We ran r2SCAN + one-dimensional multiphonon theory with HSE06 coupling on C on Si's site next to F on C's site in 4H-SiC (P63mc) (on the hexagonal site of Si and the quasi-cubic site of C, net spin 0 μB at charge +3 and 1 μB at charge +2, in a metastable form at charge +3) (remark: from an extrapolated curve; other routes probably dominate; such values missed their lab check badly, and real capture can be far faster) and found that its electron trapping cross-section at 300 K, direct multiphonon mechanism, trap charge +3 before capture is 8.6e-24 cm².

When the point defect C_Al in α-Al₂O₃ (R-3c, No. 167) (net magnetization 0 μB (q = +1), 1 μB (q = 0)) is calculated with HSE06 + one-dimensional multiphonon theory (remark: other routes probably dominate; such values missed their lab check badly, and real capture can be far faster), the electron trapping cross-section at 300 K, direct multiphonon mechanism, trap charge +1 before capture is 8.8e-17 cm², the electron trapping cross-section at 150 K, direct multiphonon mechanism, trap charge +1 before capture is 1.4e-16 cm², the electron trapping cross-section at 450 K, direct multiphonon mechanism, trap charge +1 before capture is 1e-16 cm², the C_n (300 K, direct multiphonon capture, defect charge q = +1 before capture) is 1.7e-09 cm³/s and the activation energy of the electron capture cross-section near 300 K, charge state +1 is 0.00 eV.

When the point defect Sb_Hf in HfZrO₄ (Pc, No. 7) (M_tot = 0 μ_B at q = -3, M_tot = 1 μ_B at q = -4, metastable state at q = -4) is calculated with HISS + one-dimensional multiphonon theory with HSE06 coupling (remark: one charge is never the lowest (negative U); the same atoms are lower as another defect; from an extrapolated curve; the repulsion is overstated; such values missed their lab check badly, and real capture can be far faster), the electron trapping cross-section at 300 K, direct multiphonon mechanism, trap charge -3 before capture is 1.5e-24 cm².

We ran HSE06 + one-dimensional multiphonon theory on the point defect Au_Ga in monoclinic Ga₂O₃ (6-fold O-coordinated Ga site, mean distance 2.00 Å, total magnetic moment 0 μB for q = +2 and 1 μB for q = +1) (remark: the host also self-traps holes; the repulsion is overstated; such values missed their lab check badly, and real capture can be far faster) and found that its σ_p(T = 300 K) for direct multiphonon capture of a hole at a defect of charge +1 is 3.6e-20 cm², its σ_p(T = 150 K) for direct multiphonon capture of a hole at a defect of charge +1 is 1.3e-21 cm², its σ_p(T = 450 K) for direct multiphonon capture of a hole at a defect of charge +1 is 1.6e-19 cm², its hole capture coefficient C_p at 300 K by direct multiphonon capture, initial charge state +1 is 2.2e-13 cm³/s and its activation energy of the hole capture cross section near 300 K for charge state +1 is 0.10 eV.

When the point defect As_O in ZnO (net magnetization 1 μB (q = 0), 0 μB (q = -1)) is calculated with HSE06 + one-dimensional multiphonon theory (remark: from an extrapolated curve; other routes probably dominate; such values missed their lab check badly, and real capture can be far faster), the σ_p(T = 300 K) for direct multiphonon capture of a hole at a defect of charge -1 is 3.1e-21 cm², the σ_p(T = 150 K) for direct multiphonon capture of a hole at a defect of charge -1 is 2.3e-22 cm², the σ_p(T = 450 K) for direct multiphonon capture of a hole at a defect of charge -1 is 4.2e-20 cm², the hole capture coefficient C_p at 300 K by direct multiphonon capture, initial charge state -1 is 2.8e-14 cm³/s and the activation energy of the hole capture cross section near 300 K for charge state -1 is 0.15 eV.

When Cu on Ti's site in rutile TiO2 (P42/mnm) (net spin 2 μB at charge -1 and 1 μB at charge -2) is calculated with HSE06 + one-dimensional multiphonon theory (remark: depends on the cell's size; from an extrapolated curve; such values missed their lab check badly, and real capture can be far faster), the electron trapping cross-section at 300 K, direct multiphonon mechanism, trap charge -1 before capture is 4.1e-24 cm², the electron trapping cross-section at 450 K, direct multiphonon mechanism, trap charge -1 before capture is 2.5e-23 cm², the C_n (300 K, direct multiphonon capture, defect charge q = -1 before capture) is 5.1e-17 cm³/s and the activation energy of the electron capture cross-section near 300 K, charge state -1 is 0.09 eV.

We ran HSE06 + one-dimensional multiphonon theory on Sc on Ga's site next to interstitial F in wurtzite GaN (P63mc) (net spin 1 μB at charge 0 and 0 μB at charge -1) (remark: one charge is never the lowest (negative U); from an extrapolated curve; other routes probably dominate; such values missed their lab check badly, and real capture can be far faster) and found that its σ_p(T = 300 K) for direct multiphonon capture of a hole at a defect of charge -1 is 5.7e-17 cm², its σ_p(T = 150 K) for direct multiphonon capture of a hole at a defect of charge -1 is 8.9e-18 cm², its σ_p(T = 450 K) for direct multiphonon capture of a hole at a defect of charge -1 is 1.2e-16 cm², its hole capture coefficient C_p at 300 K by direct multiphonon capture, initial charge state -1 is 5.7e-10 cm³/s and its activation energy of the hole capture cross section near 300 K for charge state -1 is 0.06 eV.

When the Zn_In–Hᵢ center in cubic In₂O₃ (In sublattice position coordinated by 6 O atoms, mean separation 2.19 Å, total spin magnetization 1 μB (charge state +1), 0 μB (charge state 0), metastable state of the 0 defect) is calculated with HSE06 + one-dimensional multiphonon theory (remark: the host also self-traps holes; from an extrapolated curve; such values missed their lab check badly, and real capture can be far faster), the σ_p(T = 300 K) for direct multiphonon capture of a hole at a defect of charge 0 is 2.7e-15 cm², the σ_p(T = 150 K) for direct multiphonon capture of a hole at a defect of charge 0 is 3.9e-15 cm², the σ_p(T = 450 K) for direct multiphonon capture of a hole at a defect of charge 0 is 2.2e-15 cm², the hole capture coefficient C_p at 300 K by direct multiphonon capture, initial charge state 0 is 1.4e-08 cm³/s and the activation energy of the hole capture cross section near 300 K for charge state 0 is -0.01 eV.

When the point defect Vac_Se in ZnSe (net magnetization 1 μB (q = +1), 0 μB (q = 0)) is calculated with r2SCAN + one-dimensional multiphonon theory with HSE06 coupling (remark: one charge is never the lowest (negative U); one vibration describes it poorly; from an extrapolated curve; other routes probably dominate; such values missed their lab check badly, and real capture can be far faster), the σ_p(T = 300 K) for direct multiphonon capture of a hole at a defect of charge 0 is 3.6e-17 cm².

We ran HISS + one-dimensional multiphonon theory with HSE06 coupling on the point defect Ga_P in GaP (net magnetization 1 μB (q = -1), 0 μB (q = -2)) (remark: other routes probably dominate; such values missed their lab check badly, and real capture can be far faster) and found that its electron trapping cross-section at 300 K, direct multiphonon mechanism, trap charge -1 before capture is 7.9e-23 cm².

When Ti on Zr's site in monoclinic ZrO2 (P21/c) (net spin 1 μB at charge +1 and 0 μB at charge 0) is calculated with HISS + one-dimensional multiphonon theory with HSE06 coupling (remark: the same atoms are lower as another defect; the host also self-traps holes; from an extrapolated curve; near or past the s-wave limit, so it only shows fast capture; such values missed their lab check badly, and real capture can be far faster), the σ_p(T = 300 K) for direct multiphonon capture of a hole at a defect of charge 0 is 2.1e-14 cm².

When the Si_As–Vac_As center in GaAs (net magnetization 0 μB (q = 0), 1 μB (q = -1)) is calculated with HSE06 + one-dimensional multiphonon theory (remark: one charge is never the lowest (negative U); such values missed their lab check badly, and real capture can be far faster), the electron trapping cross-section at 300 K, direct multiphonon mechanism, trap charge 0 before capture is 5.7e-16 cm², the electron trapping cross-section at 150 K, direct multiphonon mechanism, trap charge 0 before capture is 3.5e-16 cm², the electron trapping cross-section at 450 K, direct multiphonon mechanism, trap charge 0 before capture is 5.8e-16 cm², the C_n (300 K, direct multiphonon capture, defect charge q = 0 before capture) is 2.7e-08 cm³/s and the activation energy of the electron capture cross-section near 300 K, charge state 0 is 0.01 eV.